crystal	space group	case	method	remark	result
quartz (SiO2)	P3221	Be-for-Si substitution, charge -1, spin 1/2, about C1 symmetry, nucleus: Si with 4 O at 1.61 to 1.63 Å, 3.51 Å from the atom with the most spin	r2SCAN on HSE06 geometries	-	net spin on the atom (in its Voronoi cell) 0.003 electrons
monoclinic Ga2O3	-	As-for-O substitution, 3-fold Ga-coordinated O site, mean distance 1.91 Å, total magnetic moment 0 μB for q = +1 and 1 μB for q = 0, metastable configuration for q = +1	HSE06	a lower electronic state was found; one charge is never the lowest (negative U); one vibration describes it poorly; from an extrapolated curve; such barriers missed their lab check, and real ones can be far lower	Marcus capture barrier (electron capture at charge +1) 0.04 eV
an isolated pair of neutral Sc and Re atoms	-	lowest electronic state found, head-on collision, by centre-of-mass energy	scalar-relativistic MP2	not checked against measurements; lacks spin-orbit coupling, which matters here	distance of closest approach (at 100 eV) 1.047 Å
dication [Ni(NH2OH)(H2O)5]²⁺ in water	-	octahedral, triplet, ligand bound by 1 amine N, protonated at O on N; ligand, in any protonation state: hydroxylamine	ωB97M-V/SMD//B3LYP-D4 with no outer waters	-	Wiberg bond order from Ni to the ligand's amine N 0.23; lowest Wiberg bond order from Ni to water 0.16; highest Wiberg bond order from Ni to water 0.17
MgNiGe	Pnma	orientation-averaged, single crystal, diffuse surface scattering (p = 0)	PBEsol + a Boltzmann size-effect model	not checked against measurements; its bulk resistivity comes from a calculation that missed its lab check	thin-film resistivity at 295 K (5 nm thick) 35.4 μΩ cm; thin-film resistivity at 295 K (10 nm thick) 27.5 μΩ cm; thin-film resistivity at 295 K (20 nm thick) 23.2 μΩ cm; thin-film resistivity at 295 K (50 nm thick) 20.6 μΩ cm
polar orthorhombic (Pca21) ZrO2 with Sc on 6.25% of the cation sites and compensating vacancies on 1.56% of the O sites	-	(111) film at -1% biaxial strain, one quasi-random Zr30Sc2O63 cell, uniform polarization reversal through the tetragonal structure	HSE06 on r2SCAN+rVV10 geometries	not checked against measurements; probably an upper bound	switching barrier 27.6 meV per formula unit
Ni2Si	Pnma	O bound to the Si vacancy, O adjacent to 1 Si and 4 Ni, including the cost of creating the Si vacancy, relative to gas-phase O2 and pure silicon	r²SCAN	not checked against measurements	solution energy (without zero-point energy) 1.39 eV; solution energy (with zero-point energy) 1.43 eV
Ir(211) (stepped surface) with Si on one top-plane Ir site	-	-	BEEF-vdW on rescaled rev-vdW-DF2 geometries	the same calculation in rev-vdW-DF2 missed its lab check on pure metals	substitution energy (Si taken from solid Si, Ir returned to solid Ir) -1.78 eV; segregation energy (from the like site 4.6 Å deep, negative if this site is favored) -1.54 eV
gas-phase reaction TeMePh → TeMe + Ph	-	-	PBE0-D3(BJ)	not checked against measurements; spin-orbit coupling is treated only roughly	bond dissociation enthalpy at 298 K 259.7 kJ/mol; reaction entropy at 298 K and 1 bar 163 J/(mol K)
TiSi2	Fddd	0.2 at% Ti above stoichiometry, a = short axis, b = intermediate axis, c = long axis	r2SCAN + transition-state theory with r2SCAN vibrations	this method missed its lab check on diffusion in compounds; leaves out a mechanism that could be faster; a lower path may exist	Arrhenius activation energy at 300 °C of the net-transport (not tracer) diffusivity of Ti (along a) 3.27 eV; log10 of the net-transport (not tracer) diffusivity of Ti in cm²/s at 100 °C (along a) -46.2; log10 of the net-transport (not tracer) diffusivity of Ti in cm²/s at 300 °C (along a) -30.9; log10 of the net-transport (not tracer) diffusivity of Ti in cm²/s at 400 °C (along a) -26.6; prefactor of the net-transport (not tracer) diffusivity of Ti (along a) 0.008 cm²/s; activation volume of the net-transport (not tracer) diffusivity of Ti (along a) 0.52 atomic volumes
CH3CNCH3(a) → CH3NCCH2(a) + H(a) on the (110) face of CsCl-prototype RuSi terminated by both Ru and Si	-	-	rev-vdW-DF2	-	C-H distance in the transition state (breaking bond) 1.65 Å; magnitude of the transition state's imaginary frequency (rigid slab) 713 cm-1; net Bader charge on the adsorbate in the transition state -1.30 e; zero-point correction to the forward barrier -0.12 eV
bare Co(0001)	-	reaction Cl* + SiMe3* → SiMe3Cl (ligand's removal by a reducing agent's fragment; following SiMe3Cl → SiMe3* + Cl*; the grafted Si is bonded to three Co of the surface), 0.84 nm² cell	rev-vdW-DF2//r2SCAN+rVV10	not checked against measurements	reaction energy (to the separated products) 1.34 eV; reaction energy (to the adsorbed products, before desorption) 0.81 eV; desorption energy of the gaseous product 0.53 eV
Ru	P63/mmc	isolated [10-10] nanowire with a diameter of 0.94 nm, made, 24 atoms per period	PBEsol on rescaled r2SCAN geometries	functionals differ widely on its moments	largest atomic magnetic moment 0.00 μB
nitrogen vacancy near the Al2O3/Al0.25Ga0.75N(0001) interface	-	Al2O3 on Ga-face Al0.25Ga0.75N(0001), interface 1, 1.5 Å deep in the Al0.25Ga0.75N, 1 Al + 3 Ga neighbours	HSE06	one site in one model; the defect moves or rebonds away from this site; not converged with the cell's size; this method missed its lab check	effective correlation energy U (charge +2) -0.10 eV; effective correlation energy U (charge +1) 2.60 eV
m-HfO2(001)/a-SiO2 heterostructure	-	O atom (bonded to 1 Si at 1.67 Å and 1 Hf at 1.92 Å with an angle of 137°; bonded to the added Hf; 2.4 Å into the amorphous SiO2 from the interface) at interstitial Hf (charge -2; 1.1 Å into the amorphous SiO2 from the interface) in a stack	PBEsol ΔSCF on HSE06 geometries	atoms' shifts narrowly missed their lab check; one small model of the interface; includes a wider rearrangement of the stack; atoms move off their sites; includes this model's interface dipole	core-level O 1s binding-energy shift (relative to the mean line inside the monoclinic HfO2 without the defect) -1.41 eV; initial-state part of the O 1s shift (relative to the mean line inside the monoclinic HfO2 without the defect) -1.75 eV; final-state (screening) part of the O 1s shift (relative to the mean line inside the monoclinic HfO2 without the defect) 0.34 eV
Si0.5Ge0.5(100)-(2×1):H (1 H per dimer atom)	-	reaction Si-H* + SiMe3(NMe2) → Si-NMe2* + SiHMe3 (SiMe3(NMe2) = (dimethylamino)trimethylsilane), 1.22 nm² supercell, gas pressure 10 Pa	transition-state theory on ωB97M-V//r2SCAN+rVV10	r2SCAN+rVV10 missed its lab check on sticking probabilities; one random arrangement of the alloy; with estimated vibrations	log10 of the net rate per site in s⁻¹, ignoring competing reactions (150 °C) -13.5; log10 of the net rate per site in s⁻¹, ignoring competing reactions (250 °C) -11.3; log10 of the net rate per site in s⁻¹, ignoring competing reactions (350 °C) -9.7; log10 of the net rate per site in s⁻¹, ignoring competing reactions (450 °C) -8.6